Calculated properties

SnSi2C3 in P3m1 by DFT (PBE) → hole effective mass (harmonic mean over directions) 0.491 m0, G_VRH 130.4 GPa, Hill Young's modulus E_H 312.9 GPa, c11 365.2 GPa, c12 83.26 GPa
GaInSc2SiO8 in Cm by DFT (PBEsol) → cell volume per atom 11.3 Å^3/atom
PbSnSSe, 2D sheet, biaxially strained in plane by +2.25% by HSE06@PBE (remark: doubtful) → valence band maximum below the vacuum level 4.01 eV
MoV2HfN4 in P2/m, under biaxial strain of -2.4% in the (001) plane by SevenNet-l3i5 (machine-learned potential) → E_strained − E_unstrained 18.79 meV/atom, half-trace of the in-plane stress tensor (compression negative) -14.16 GPa
SnCuPd2 in P3m1, lattice fixed to that of Ag2CuSn by DFT (PBEsol) → average DOS within approximately ±0.2 eV of the Fermi level 0.550 states/eV per atom, average Fermi velocity 5.097 10⁵ m/s
Al2YLuO6 in R32, at 1.5 GPa by r2SCAN meta-GGA → cell volume per atom 9.9 Å^3/atom
Bi3Sb3SeS2Te6, 2D sheet, biaxially strained in plane by -1.6% by PET-OMAD-S+D3(BJ) (machine-learned potential) → E_strained − E_unstrained 3.015 meV/atom, mean in-plane 2D stress (positive = tensile) -1.035 N/m
Ge2SiN4 in Cc by DFT (PBEsol) → conduction-band effective mass 0.30 m0
GaVS4 in Cmmm by r2SCAN meta-GGA (remark: doubtful: it includes the strain energy of another functional's geometry) → heat of formation -0.58 eV per atom
TiSnPb2S6 in Amm2 by DFT (PBEsol) → cell volume per atom 27.0 Å^3/atom
ordered PbZr0.5Ti0.5O3 in Pmm2 by MACE-MPA-0 (machine-learned potential) (remark: doubtful: it relaxed to a cell whose proportions differ from the given one's by over 8%) → G_VRH 24.02 GPa, Hill Young's modulus E_H 64.01 GPa, ν_H 0.332, longitudinal wave velocity of the polycrystalline aggregate 3.614 km s⁻¹, polycrystalline transverse sound velocity 1.811 km s⁻¹, Debye temperature (elastic) 246.7 K; vs experiment: PbZr0.5Ti0.5O3 (alloy): shear modulus 30 GPa (ceramic, sample possibly porous)
Pb2HfRuO6 in P4/mmm by r2SCAN meta-GGA (remark: doubtful: it includes the strain energy of another functional's geometry) → heat of formation -1.90 eV per atom